Computed values

La24AcAs23 (I4/mmm) by r2SCAN+rVV10 (remark: the magnetic order is undecided) -> maximum local magnetic moment 0.14 μ_B, saturation magnetic polarisation J_s 0.03 T, magnitude of the spin polarisation P at the Fermi energy 18 %
tetragonal spinel Cr2CuO4, ion: O, by: vacancy, directions: 1 by r2SCAN+U (on a learned potential's structures, which DFT didn't relax again where its forces were small, with any size correction from that potential's own relaxations) -> E_m(V_O) along the lowest-barrier path 1.41 eV
Mo3TaIr2N3 (No. 186) by r2SCAN -> bulk modulus B 339 GPa
La7Ni8HfO32 (No. 1) by r2SCAN+U (remark: the magnetic order is undecided) -> magnetic moment per atom 0.19 Bohr magnetons per atom
YBaS2 (No. 166) by PBEsol -> bulk modulus B 71 GPa
PtIrCr2 (No. 63) by r2SCAN -> bulk modulus B 208 GPa
Ni16Mo6As7 (No. 225), (100) surface plane, treated as non-magnetic by r2SCAN -> vacuum work function 4.83 eV
Cu19Ba2Li10 (No. 187) by r2SCAN -> volume per atom 17.1 Å3/atom
Ca4Ba3H12Cl2 (No. 174) by HSE06 -> calculated minimum vertical gap between the valence and conduction bands 4.42 eV, calculated SOC-corrected band gap 3.85 eV
Sn2Ga23As11P12 (No. 156), (11-22) surface plane by r2SCAN -> surface energy 0.87 J m-2
Cr6CaTe13O36 (No. 143) by HSE06 -> calculated VBM–CBM gap 3.88 eV
La2Se3 (No. 62) by HSE06+D3 -> calculated VBM–CBM gap 1.18 eV; vs experimental value: La2Se3 (I-43d): band gap 2.3 eV
N2OC2F33P5 (No. 160) by r2SCAN+rVV10 -> volume per atom 12.8 Å3/atom
Ge2TeBr2 (No. 166), (01-15) surface plane by r2SCAN+rVV10 -> surface energy 0.22 J m-2
NiSc7I12 (R-3) by r2SCAN+rVV10 (remark: the magnetic order is undecided) -> maximum local magnetic moment 0.51 μ_B, saturation magnetic polarisation J_s 0.00 T, energy advantage of parallel spin alignment over the best alternative arrangement 0.0 meV per magnetic atom
ThNd2O4Te (No. 123), (001) surface plane by the study of adsorption in HSE06+D4 (starting from r2SCAN's structures) -> ΔE_H* (HSE06+D4) 1.18 eV